Calculated properties

With r2SCAN on r2SCAN+rVV10 geometries, we obtain for a surface Al atom (bonded to 5 O; 0.6 Å below the adsorbate-free surface's top heavy atom) beside reacted Ta(NMe2)5 (split into C8H24N4Ta (on Al and O) and C2H6N (on Al)) on clean α-Al2O3(0001) (coverage 0.73 per nm²) (remark: other products may be lower) a Bader effective charge of aluminum in the ground state of 2.47 e and a Bader charge of Al with the core hole (hole charge included) of 2.90 e.